When TiVGe2 [P4/mmm] is calculated with PBEsol, the lowest optical phonon at the zone centre (negative if imaginary) is 74.17 cm⁻¹.